First-principles data

1. gas-phase reaction SiH3Cl → SiH2 + HCl: rev-vdW-DF2//ωB97M-V (remark: the same calculation in ωB97M-V missed its lab check on main-group barriers; the saddle lies below the separated products) activation enthalpy at 298 K (one step) 266.8 kJ/mol
2. gas-phase reaction H2O + Si(OCH3)(OSiH3)3 → Si(OH)(OSiH3)3 + CH3OH, second reactant: a molecular model of a methoxy group; surface modeled: silica: PBE0-D3(BJ)//ωB97X-D3(BJ) (remark: not checked against measurements) activation enthalpy at 298 K (from separated reactants, singlet path) 274.1 kJ/mol
3. gas-phase reaction AsI3 + NH3 → AsI2(NH2) + HI: CCSD(T)//PBE0-D3(BJ) (remark: not checked against measurements; the saddle lies below the separated products; the barrier from the reactants' complex may be much higher) activation enthalpy at 298 K (one step, from separated reactants) 56.0 kJ/mol
4. the gas-phase ligand exchange ZrCl4 + Si2H6 → ZrHCl3 + SiH3SiH2Cl: CCSD(T)//ωB97X-D3(BJ) (remark: not checked against measurements; the saddle lies below the separated products; its basis overbinds saddles with such heavy atoms, so the barrier is probably too low) activation enthalpy at 298 K (from separated reactants, singlet path) 111.9 kJ/mol
5. homogeneous gas-phase protolytic reaction between Al(C2H5)3 and HI producing Al(C2H5)2I and C2H6: PBE0-D3(BJ)//ωB97X-D3(BJ) (remark: the same calculation in ωB97M-V missed its lab check on activation energies) activation enthalpy at 298 K (from separated reactants, singlet path) -21.5 kJ/mol
6. gas-phase reaction RuCp2 + Si(NH2)4 → Ru(NHSi(NH2)3)Cp + CpH, second reactant: a molecular model of an amino group; surface modeled: silicon nitride: r2SCAN-D4//ωB97X-D3(BJ) (remark: not checked against measurements; the saddle lies below the separated products; another of the model's groups binds in the highest saddle, which may lie too low) activation enthalpy at 298 K (from separated reactants, singlet path) 166.7 kJ/mol
7. gas-phase reaction Si(iBu)F3 → SiHF3 + Me2C=CH2: ωB97M(2)//PBE0-D3(BJ) (remark: not checked against measurements) activation enthalpy at 298 K (one step) 306.8 kJ/mol
8. gas-phase reaction Si(CH3)3(NHSi(CH3)3) + Si(OH)3(Si(OH)3) → Si(CH3)3(Si(OH)3) + Si(CH3)3(NHSi(OH)3), second reactant: a molecular model of an oxygen vacancy, which is an Si-Si bond; surface modeled: silica: ωB97M-V//ωB97X-D3(BJ) (remark: not checked against measurements) activation enthalpy at 298 K (from separated reactants, singlet path) 102.0 kJ/mol
9. gas-phase reaction NbI5 + NH3 → NbI4(NH2) + HI: PBE0-D3(BJ)//ωB97M-V (remark: not checked against measurements; the saddle lies below the separated products; the barrier from the reactants' complex may be much higher) activation enthalpy at 298 K (one step, from separated reactants) 31.0 kJ/mol
10. gas-phase reaction In(NMe2) → InH + MeN=CH2: CCSD(T)//PBE0-D3(BJ) (remark: not checked against measurements; the saddle lies below the separated products) activation enthalpy at 298 K (one step) 133.8 kJ/mol
11. the gas-phase reaction CH3CH2OH + Si(OH)(OSiH3)3 → H2O + Si(OSiH3)3(OCH2CH3), second reactant: a molecular model of a lone silanol; surface modeled: silica: PW6B95-D3(BJ)//ωB97X-D3(BJ) (remark: not checked against measurements) activation enthalpy at 298 K (from separated reactants, singlet path) 67.7 kJ/mol
12. gas-phase reaction WF6 + Si(OH)(OSiH3)3 → W(OSi(OSiH3)3)F5 + HF, second reactant: a molecular model of a lone silanol; surface modeled: silica: r2SCAN-D4//ωB97X-D3(BJ) (remark: not checked against measurements) activation enthalpy at 298 K (from separated reactants, singlet path) 41.7 kJ/mol
13. gas-phase reaction SiCl2(CH3)2 → SiCl(CH2)(CH3) + HCl: optB88-vdW//PBE0-D3(BJ) (remark: the same calculation in ωB97M-V missed its lab check on main-group barriers; the saddle lies below the separated products) activation enthalpy at 298 K (one step) 292.4 kJ/mol
14. gas-phase reaction Si(iPr)F3 → SiHF3 + propene: ωB97M(2)//PBE0-D3(BJ) (remark: not checked against measurements) activation enthalpy at 298 K (one step) 355.6 kJ/mol
15. gas-phase reaction MoH2Cp2 + Si(NH2)4 → MoH(NH2)Cp2 + SiH(NH2)3, second reactant: a molecular model of an amino group; surface modeled: silicon nitride: ωB97M-V//ωB97X-D3(BJ) (remark: not checked against measurements) activation enthalpy at 298 K (from separated reactants, singlet path) 225.4 kJ/mol
16. the gas-phase reaction MoO2Br2 + SiH(NH2)3 → MoH(O)(OSi(NH2)3)Br2, second reactant: a molecular model of a hydride on nitride; surface modeled: silicon nitride: PW6B95-D3(BJ)//ωB97X-D3(BJ) (ωB97X-V for some structures) (remark: not checked against measurements; another of the model's groups binds in the highest saddle, which may lie too low) activation enthalpy at 298 K (from separated reactants, singlet path) 6.7 kJ/mol
17. the gas-phase reaction Ru(C2H5)Cp(CO) + SiH(OSiH3)3 → RuH(Si(OSiH3)3)(C2H5)Cp(CO), second reactant: a molecular model of a hydride; surface modeled: silica: ωB97M-V//ωB97X-D3(BJ) (remark: not checked against measurements) activation enthalpy at 298 K (from separated reactants, singlet path) 34.9 kJ/mol
18. the gas-phase reaction BiF3 + H2O → BiF2(OH) + HF: PBE0-D3(BJ) (remark: not checked against measurements; the saddle lies below the separated products; the barrier from the reactants' complex may be much higher) activation enthalpy at 298 K (one step, from separated reactants) 0.7 kJ/mol, activation entropy at 298 K and 1 bar (one step, from separated reactants) -142 J/(mol K)
19. gas-phase reaction NH3 + Si(OH)(OSiH3)3 → H2O + Si(NH2)(OSiH3)3, second reactant: a molecular model of a lone silanol; surface modeled: silica: PBE0-D3(BJ)//ωB97X-D3(BJ) (remark: not checked against measurements) activation enthalpy at 298 K (from separated reactants, singlet path) 119.7 kJ/mol
20. the gas-phase reaction Ca(NEt2)2 → CaH(NEt2) + EtN=CHMe: PBE0-D3(BJ) (remark: not checked against measurements; the saddle lies below the separated products) activation enthalpy at 298 K (one step) 93.2 kJ/mol, activation entropy at 298 K and 1 bar (one step) 5 J/(mol K)
21. gas-phase reaction MoO2F2 + NH3 → MoO2F(NH2) + HF: ωB97M-V//PBE0-D3(BJ) (remark: not checked against measurements; the barrier from the reactants' complex may be much higher) activation enthalpy at 298 K (one step, from separated reactants) 42.2 kJ/mol, Gibbs energy of activation at 298 K and 1 bar (one step, from separated reactants) 86 kJ/mol, Gibbs energy of activation at 500 K and 1 bar (one step, from separated reactants) 116 kJ/mol, Gibbs energy of activation at 700 K and 1 bar (one step, from separated reactants) 145 kJ/mol
22. gas-phase reaction MoO2Br2 + Si(OH)(CH3)(OSiH3)2 → MoO2(OSi(CH3)(OSiH3)2)Br + HBr, second reactant: a molecular model of a silanol beside a methyl; surface modeled: a low-k organosilicate: r2SCAN-D4//ωB97X-D3(BJ) (remark: not checked against measurements) activation enthalpy at 298 K (from separated reactants, singlet path) 16.7 kJ/mol
23. gas-phase reaction GaMe2(OMe) → GaHMe2 + HCHO: ωB97M-V//PBE0-D3(BJ) (remark: not checked against measurements; the saddle lies below the separated products) activation enthalpy at 298 K (one step) 147.2 kJ/mol, Gibbs energy of activation at 298 K and 1 bar (one step) 150 kJ/mol, Gibbs energy of activation at 500 K and 1 bar (one step) 152 kJ/mol, Gibbs energy of activation at 700 K and 1 bar (one step) 153 kJ/mol
24. gas-phase reaction Ca(OiPr)2 → Ca(OH)(OiPr) + propene: r2SCAN-D4//PBE0-D3(BJ) (remark: not checked against measurements) activation enthalpy at 298 K (one step) 258.0 kJ/mol